| compound | symmetry | theory | remark | highest optical phonon frequency at Γ [1/cm] |
|---|---|---|---|---|
| ordered LiTa0.5Nb0.5O3 | Amm2 | MACE-MPA-0 (machine-learned potential) | without LO-TO splitting | 821 |